Simulation summary

r²SCAN predicts that Nb5Mo4Al in P4/mmm has a resistivity–mean free path product along the worst axis of 22.1 ×10⁻¹⁶ Ω m². r²SCAN predicts that ScNb2Ru3 in P4/mmm has a shear modulus of elasticity of 80.1 GPa, a Young's modulus of 213 GPa, a Poisson's ratio ν of 0.33, a mass per unit volume of 9.27 g cm⁻³, a bulk modulus −V(∂P/∂V) of 208 GPa and a universal elastic anisotropy (AU) of 0.01.